Simulation summary

Compound & Symmetry & Method & Result \\
\hline
B1 Si1 Ta4 & P4/mcc & r²SCAN & average net Bader charge per Ta atom 0.70 e; average net Bader charge per Si atom -1.24 e; average net Bader charge per B atom -1.54 e \\
Y2Pd3Au4 & C2/m & r²SCAN & average net Bader charge per Y atom 1.80 e; average net Bader charge per Pd atom -0.41 e; average net Bader charge per Au atom -0.59 e \\